Simulation summary

Task: estimate the r²SCAN result for tetragonal spinel ZnV$_2$O$_4$ (under an applied pressure of 6 GPa).
Answer: magnetic moment 0.00 μB per atom

Task: estimate the PBEsol result for Hf4CO (Pmmm).
Answer: density of states within about 0.4 eV of the Fermi level 0.448 states/eV per atom and energy relative to the I41md order 12.44 meV/atom

Q: What does HISS give for tetragonal CaPdGa$_2$Ge (I4mm, no. 107)?
A: The volume is 19.0 Å³ per atom.

Q: What does PBEsol give for MgTiN2 (I-42d) (remark: without LO-TO splitting)?
A: The highest zone-center phonon is 771 cm⁻¹.

Q: What does HSE06 give for monoclinic In$_4$SiO$_8$ (C2/m, no. 12) (under an applied pressure of 4 GPa)?
A: The theoretical smallest direct gap is 3.143 eV.

Task: estimate the MACE-MPA-0 (machine-learned potential) result for cubic Ca$_3$ZnO (Pm$\bar{3}$m, no. 221).
Answer: volume 22.8 Å³ per atom

Task: estimate the r²SCAN result for tetragonal Sc$_2$ZrPd (P4/mmm, no. 123) (-0.5% isotropic strain within the (001) plane).
Answer: mean Fermi velocity 3.077 10⁵ m/s, energy relative to the unstrained cell 0.395 meV/atom and mean in-plane stress, positive in tension -0.659 GPa

Task: estimate the mBEEF result for tetragonal Co$_2$Pd$_2$Cu (I4mm, no. 107).
Answer: volume 12.7 Å³ per atom

Task: estimate the PBEsol result for Ag6CdIn (P4/mmm).
Answer: lowest optical phonon at the zone centre (negative if imaginary) 73.03 cm⁻¹

Q: What does r²SCAN give for rhombohedral PtSc$_2$SnO$_6$ (R3, no. 146)?
A: The density is 6.790 g/cm³, the mean distance to the nearest neighbour is 2.070 Å, the lattice constant a is 5.367 Å, the lattice constant c is 14.70 Å and the mean distance from the Sc site to its 6 nearest neighbours is 2.143 Å.

Q: What does HSE06+D3(BJ) give for triclinic C$_{12}$H$_{10}$CuN$_{12}$ (P$\bar{1}$, no. 2) (-1.5% isotropic strain within the (001) plane)?
A: The theoretical band gap is 3.75 eV.

Task: estimate the AM05 result for trigonal ScAgSe$_2$ (P$\bar{3}$m1, no. 164) (+0.75% isotropic strain within the (10$\bar{1}$0) plane).
Answer: volume 21.4 Å³ per atom